Computed values

HSE06 on r²SCAN+rVV10 geometries gives a vertical stack of monolayer ZrS2 (top) and polar monolayer CuInP2Se6 (bottom) (√3×√3 on 1×1 coincidence cells with 30° rotation, polar layer strained, dipole flipped from away from ZrS2 to toward it) (remark: not checked against measurements) a change in valence band offset (ZrS2 VBM minus polar-layer VBM) of -0.325 eV, a Δ[E_CBM(ZrS2) − E_CBM(polar layer)] of -0.338 eV and a change in the site-averaged electrostatic potential difference (ZrS2 minus polar layer) of 0.335 V.
HSE06 on r²SCAN+rVV10 geometries gives monolayer boron phosphide on a polar monolayer of CuInP2Se6 (2×2 on 1×1 cells, the polar layer strained to fit, as the polar layer's dipole switches from away from boron phosphide to toward it) (remark: not checked against measurements) a change in the valence band offset (boron phosphide's edge minus the polar layer's) of -0.333 eV, a change in the conduction band offset (boron phosphide's edge minus the polar layer's) of -0.444 eV and a change in the mean electrostatic potential at boron phosphide's atoms relative to the polar layer's of 0.370 V.